DFT results

MnCdAl2 (I4/mmm), on the lattice of MnGaAl2 by LDA => net magnetic moment 0.2 μB per atom
LiTmS2 (R-3m) by PET-OMat-S (machine-learned potential) => formation energy -1.9 eV per atom